SrGaAsO (space group No. 186) by r2SCAN+rVV10 => cell volume per atom 20.5 Å3/atom